Computed values

H/Si(100)-(2×1) at 1 ML coverage (one H on each dimerized Si), band of the N-C stretch of CH2 bonded to C and N (mixed with the N-C stretch of CH3 bonded to N; the higher in wavenumber of 2 such; 3 modes per cell) at the reacting site after the step Si-H* + Hf(NEtMe)4 → Si-Hf(NEtMe)3* + HNEtMe, in-plane cell area of 1.2 nm² / DFT-PBEsol (remark: not checked against measurements; the product may have lower forms) / IR intensity per cell from the dynamic dipole normal to the surface: 8.6 km/mol
SiO$_{2}$ (amorphous, surface OH: 4.1 nm⁻²), band of the O-C stretch of CH3 bonded to O (mixed with the Si-O stretch of O bonded to C and Si; 3 modes per cell) at the reacting site after the step O-H* + Si(nPr)(OMe)3 → O-Si(OMe)3* + C3H8, in-plane cell area of 1.5 nm² / DFT-PBEsol (remark: not checked against measurements; one small patch, and a learned potential made the glass; the product may have lower forms) / IR intensity per cell from the dynamic dipole normal to the surface: 270 km/mol